Computed values

Q: What does r²SCAN give for an O atom (of a hydroxyl; neighbours In at 2.15 Å (which has 6 O), Zn at 2.25 Å (5 O), In at 2.31 Å (6 O); H at 0.975 Å; 0.97 Å from the defect) at interstitial H (charge -1; as a hydroxyl; nearest metals Ga at 2.7 Å, In at 2.8 Å, In at 2.8 Å, Zn at 2.9 Å and In at 2.9 Å) in InGaZnO4 with an amorphous structure (remark: such values missed their lab check; a learned potential made the glass; it may ionize in a larger cell; metals trap two of the electrons, and in HSE06 such forms are almost never as stable as charge +1)?
A: The ¹⁷O quadrupole coupling constant (C_Q) is -5.70 MHz and the η (EFG) is 0.52.